Simulation summary

barium arsenate (R-3m, No. 166) by DFT-r2SCAN → thermal pressure at 300 K (a) 3.5 MPa/K, thermal pressure at 300 K (b) 3.5 MPa/K, thermal pressure at 300 K (c) 3.0 MPa/K
hP12-tungsten diboride by DFT-r2SCAN → thermal pressure at 300 K (a) 4.2 MPa/K, thermal pressure at 300 K (b) 4.2 MPa/K, thermal pressure at 300 K (c) 6.1 MPa/K